DFT results

Within DFT-r2SCAN, hcp Ru Σ7 (21-30)[0001] symmetrical tilt grain boundary with Re impurity (substituting for Ru 3.6 Å from the boundary plane, one solute atom per 0.61 nm²) (remark: this method missed its lab check) is found to have an energy of the segregated solute minus that of the solute on a substitutional site in bulk Ru of -0.08 eV. Within DFT-r2SCAN, Cu at the coincidence interface of Ru(0001) with N-terminated TiN(111) (one solute atom per 1.01 nm², matched at 16:13 surface cells, rotated by 13.9°, TiN strained by 0.3% and 0.3%) (remark: not checked against measurements; an idealized interface, with no sites tried inside the TiN) is found to have a solute binding energy at the most stable site relative to a substitutional site in bulk Ru, negative if bound of -0.79 eV.